{"compound": "α-Al2O3", "space_group": "No. 167", "system": "complex formed by a Mg atom occupying an Al lattice site and a F atom occupying an O lattice site (Mg_Al–F_O), charge -1, spin 1/2, about C1 symmetry, nucleus: Mg with 1 F at 1.94 Å and 5 O at 1.95 to 2.16 Å, part of the defect, 3.49 Å from the atom with the most spin", "method": "PBEsol on HSE06 geometries", "remark": "this charge is never the stable one", "²⁵Mg NQCC [MHz]": 7.43, "atomic spin population (Voronoi partitioning) [electrons]": 0.047}
{"compound": "monoclinic HfO2", "system": "complex formed by a Sn atom occupying a Hf lattice site and a Mg atom occupying a Hf lattice site (Sn_Hf–Mg_Hf), charge -1, spin 1/2, about C1 symmetry, nucleus: Mg with 6 O at 2.01 to 2.25 Å, part of the defect, 2.17 Å from the atom with the most spin", "method": "PBEsol on HSE06 geometries", "remark": "this charge is never the stable one", "²⁵Mg NQCC [MHz]": 3.88, "atomic spin population (Voronoi partitioning) [electrons]": -0.003}
{"compound": "HfZrO4", "space_group": "No. 7", "system": "complex formed by a Ta atom occupying a Hf lattice site and a Mg atom occupying a Hf lattice site (Ta_Hf–Mg_Hf), polar orthorhombic phase, Hf and Zr in alternate (001) planes, charge -2, spin 1/2, about C1 symmetry, nucleus: Mg with 6 O at 2.07 to 2.30 Å, part of the defect, 3.59 Å from the atom with the most spin", "method": "r2SCAN on HSE06 geometries", "remark": "the sign means little, as η is near 1", "²⁵Mg NQCC [MHz]": -5.08}
{"compound": "MgO", "space_group": "Fm-3m", "system": "Ga on Mg's site next to Na on Mg's site, charge -1, spin 1/2, about C2v symmetry, nucleus: Mg with 6 O at 2.03 to 2.12 Å, 4.31 Å from the atom with the most spin, mean of 2 alike", "method": "PBEsol on HSE06 geometries", "remark": "this charge is never the stable one", "²⁵Mg NQCC [MHz]": -3.49, "atomic spin population (Voronoi partitioning) [electrons]": 0.010}
{"compound": "diamond (C)", "system": "complex formed by Mg at a substitutional site and Al at a substitutional site (Mg_C–Al_C), charge 0, spin 1/2, about Cs symmetry, nucleus: Mg with 9 C at 1.82 to 2.09 Å and 1 Al at 2.16 Å, part of the defect, 3.59 Å from the atom with the most spin", "method": "HSE06", "²⁵Mg NQCC [MHz]": 8.75, "asymmetry parameter η": 0.64, "atomic spin population (Voronoi partitioning) [electrons]": 0.007, "s contribution to the site's PAW-sphere spin magnetisation [electrons]": -0.001, "net p-electron spin within the atom's projector augmented-wave sphere [electrons]": 0.003, "Nd↑ − Nd↓ in the atom's PAW sphere [electrons]": 0.005}
{"compound": "zinc-blende BN", "system": "complex formed by a Mg atom occupying a B lattice site and a C atom occupying a N lattice site (Mg_B–C_N), charge +1, spin 1/2, about C1 symmetry, nucleus: Mg with 3 N at 1.86 to 1.93 Å and 1 C at 1.92 Å, part of the defect, 1.93 Å from the atom with the most spin", "method": "PBEsol on HSE06 geometries", "remark": "probably depends on the cell's size", "²⁵Mg NQCC [MHz]": 10.4, "atomic spin population (Voronoi partitioning) [electrons]": 0.017}